First-principles data

Cd2MnS3 (No. 44) / PBEsol / mean electron effective mass 0.07 electron masses
GeSb2Se4 (No. 160) / AM05 (remark: doubtful: the gap is so narrow that the bands may be inverted) / mean electron effective mass 0.15 electron masses